Simulation summary

amorphous SiO2 surface bearing 4.1 OH per square nanometre, etch step (*O)3SiF + HF(g) + H2O(g) → (*O)2SiF2 + *OH + H2O(g) (HF breaking the Si-O back bond, with H2O as the proton's relay), 1.45 nm² cell, Si site starting with one 1.59 Å bond to F and 1.60, 1.62 and 1.63 Å bonds to O
functional: r2SCAN+rVV10
remark: not checked against measurements; a better way to the gas may need less; one patch of a glass that a learned potential made; one site of one small amorphous model; the reference surface relaxed to a lower form; the surface is metastable, as it has a lower form
desorption energy (E_des) of the gas-phase product: 0.63 eV